With DFT (r2SCAN), we obtain for Li2WO4 in I-42d a density of 4.95 g/cm³, a decomposition energy ΔEd (compound minus competing phases) of 18 meV/atom and a cohesion energy of 5.62 eV/atom.
With DFT (PBE), we obtain for NaCl-type LaO a density of 7.48 g/cm³, a decomposition energy ΔEd (compound minus competing phases) of 29 meV/atom, a cohesion energy of 6.50 eV/atom and a density of states at the Fermi level of 0.55 per eV per atom.
Calculations on IrPtSi in Pnma with DFT (r2SCAN) yield a density of 16.29 g/cm³, a decomposition energy ΔEd (compound minus competing phases) of 174 meV/atom, a cohesion energy of 6.39 eV/atom and a density of states at the Fermi level of 0.44 per eV per atom.
With DFT (r2SCAN), we obtain for B2 ScCu a density of 5.32 g/cm³, a decomposition energy ΔEd (compound minus competing phases) of -36 meV/atom, a cohesion energy of 4.23 eV/atom and a density of states at the Fermi level of 0.62 per eV per atom.
With r2SCAN+rVV10, we obtain for alpha-As2Te3 in C2/m a density of 6.04 g/cm³, a decomposition energy ΔEd (compound minus competing phases) of -7 meV/atom and a cohesion energy of 2.73 eV/atom. Experimentally, As2Te3 (C2/m) has a density of 6.25 g/cm³ (monoclinic) and a cohesive energy of 2.64 eV per atom (heats of formation).
With r2SCAN+rVV10, we obtain for PdSnF8 in C2/m a density of 5.04 g/cm³, a decomposition energy ΔEd (compound minus competing phases) of 57 meV/atom and a cohesion energy of 3.47 eV/atom.
Calculations on CsAu2Ge2 in Cmcm with DFT (PBE) yield a density of 7.51 g/cm³, a decomposition energy ΔEd (compound minus competing phases) of 18 meV/atom, a cohesion energy of 3.06 eV/atom and a density of states at the Fermi level of 0.28 per eV per atom.
With r2SCAN+rVV10, we obtain for antiperovskite Ca3SnO in Pm-3m a density of 3.83 g/cm³, a decomposition energy ΔEd (compound minus competing phases) of -67 meV/atom and a cohesion energy of 4.44 eV/atom.